HSE06 run on free-standing InSe monolayer with an Sb adatom finished: thermodynamically stable charge state with the Fermi level at mid-gap = 1 e, upper end of the range of stable charges = 1 e, lowest stable charge state = -1 e
r²SCAN with HSE06 band edges run on bixbyite In2O3 [Ia-3], Ir on In's site, on the 8a site with 6 O neighbours at a mean 2.18 Å, in the growth that favours it most, with chemical potentials relative to the elements of 0 eV for Ir and -2.49 eV for In (remark: a lower state may be missing; not checked against measurements) finished: energy of formation for net charge +3 with the electron chemical potential at the VBM = -3.73 eV, energy of formation for net charge +2 with the electron chemical potential at the VBM = -3.09 eV, energy of formation for net charge +1 with the electron chemical potential at the VBM = -1.75 eV, energy of formation for net charge 0 with the electron chemical potential at the VBM = 0.47 eV, defect formation energy E^f for a mid-gap Fermi level = -0.48 eV
r²SCAN+rVV10 run on amorphous SiO2 slab bearing 4.1 OH per square nanometer of surface, band of the C-H stretch of CH2 bonded to C and N (the higher in wavenumber of 2 such; one mode per cell) at the reacting site after the step O-H* + Hf(NEtMe)4 → O-Hf(NEtMe)3* + HNEtMe, cell area 1.5 nm² (remark: such values missed their lab check in r2SCAN+rVV10; one small patch, and a learned potential made the glass; the product may have lower forms) finished: wave number (harmonic) = 2984 cm-1, ν_anh (Morse estimate) = 2851 cm-1, harmonic frequency of the deuterated isotopologue (D replacing H) = 2208 cm-1
r²SCAN + SOC run on tetragonal Pd5HgAs [No. 123], after r2SCAN structural relaxation finished: Fermi velocity averaged over the Fermi surface = 6.98 ×10⁵ m/s
r²SCAN+rVV10 run on a single Ta adatom on monolayer WS2, unreacted with the surface (remark: this method missed its lab check) finished: atomic binding energy to the surface, referenced to the atom in vacuum (positive if bound) = 2.35 eV
rev-vdW-DF2 run on AlBr3 adspecies on the Al termination of Al3Ti(110) finished: adsorption zero-point energy difference, adsorbed minus free state = 0 eV, Bader net charge Q_ads = -1.20 e, work-function difference between the surface with and without the adsorbate, one adsorbate per 1.4 nm² = 0.55 eV, largest harmonic frequency of the adsorbed species = 346 cm-1
r²SCAN run on monoclinic P21/c Hf0.5Zr0.5O2 with 3.12% cation-site Mn doping and 1.56% of O sites vacant for charge compensation, relaxed lattice parameters and positions (zero stress), one Zr16Hf15MnO63 SQS, no configurational averaging (remark: not checked against measurements) finished: calculated band gap (counting any defect levels) = 2.41 eV
scalar-relativistic ωB97M-V run on sodium–iridium neutral-atom pair in isolation, lowest electronic state found, head-on collision, vs. center-of-mass energy (remark: not checked against measurements) finished: minimum approach distance at an energy of 300 eV = 0.757 Å, minimum approach distance at an energy of 1000 eV = 0.535 Å, minimum approach distance at an energy of 3000 eV = 0.3684 Å
harmonic transition-state theory on RPBE//rev-vdW-DF2 run on the reaction Ti(NH3)Cl3* → Ti(NH2)Cl3* + H* on N/Ti-terminated TiN(100) finished: log10 k_fwd (s⁻¹) at 200 °C = 6.9, log10 k_fwd (s⁻¹) at 300 °C = 7.8, log10 k_fwd (s⁻¹) at 400 °C = 8.4, base-10 logarithm of the per-site reverse rate constant in s⁻¹ at 300 °C and unit coverages = 2.4
rev-vdW-DF2//r²SCAN+rVV10 run on stepped Si(001)-(2×1) (rebonded SB steps, otherwise clean), reaction Cl* + H* → HCl(g) (recombinative desorption) at two neighbouring rebonded atoms at a step's foot (Ge-Cl and Ge-H), 4.73 nm² surface cell (remark: r2SCAN+rVV10 missed its lab check on barriers; a structure isn't fully relaxed; no saddle was found; the steps were kept buckled, though a level form with spins is lower in some methods) finished: E_a = 1.79 eV
r²SCAN + Landauer transport run on (22-43)[1-100] symmetrical tilt boundary in hexagonal close-packed rhenium (remark: this method missed its lab check) finished: AR = 0.995 fΩ m², R̄ = 54.2 %, Landauer conductance per unit cross-sectional area = 0.5449 ×10¹⁵ S/m²
RPBE//rev-vdW-DF2 run on SiH2F2 adsorbed on Co/Si-terminated CoSi(100) (remark: the same calculation in rev-vdW-DF2 missed its lab check; some starts fell apart, so it may be short-lived) finished: adsorption energy, with more negative values meaning stronger binding = -0.66 eV, energy of formation from HF(g), SiH4(g) and H2(g) = -2.88 eV
r²SCAN+rVV10 run on La/F co-doped ZrO2 (antipolar o-phase, Pbca, 3.12% La on cation sites, 1.56% F on anion sites), relaxed lattice parameters and positions (zero stress), one Zr31LaO63F SQS, no configurational averaging finished: V per cation = 34.05 Å³
rev-vdW-DF2//r²SCAN+rVV10 run on amorphous MoO3 with 4.1 OH per nm² (a model of molybdenum's native oxide), inhibitor layer of trimethoxy(propyl)silane (bound by Si(nPr)(OMe)3 → SiC5H13O2* + CH3O*), 1.46 nm² cell (remark: r2SCAN+rVV10 missed its lab check on layers' densities and losses; not fully relaxed; one patch of a glass that a learned potential made; the reference surface relaxed to a lower form) finished: differential reaction energy per molecule between coverages of 0.7 and 1.4 nm⁻² = -1.03 eV, differential reaction energy per molecule between coverages of 1.4 and 2 nm⁻² = -0.03 eV
rev-vdW-DF2 run on subsurface H_i below the stepped Mo(321) surface, weakest-bound of 8 H_ads per cell (14.4 nm⁻²) taken to its lowest-energy H_sub site ≤ 2.15 Å deep, the rest remaining H_ads (remark: this method missed its lab check on pure metals) finished: energy with respect to surface-adsorbed H = 0.84 eV
RPBE run on Rh self-diffusion along the coincidence interface of Rh(111) with O-terminated α-quartz SiO2(0001), matched at 13:4 surface cells, rotated by 13.9°, SiO2 strained by -1.5% and -1.5% (remark: the same calculation in r2SCAN missed its lab check; an idealized interface) finished: activation energy for diffusion along [-101] (including any defect formation energy) = 1.74 eV, activation energy for diffusion along [1-21] (including any defect formation energy) = 1.74 eV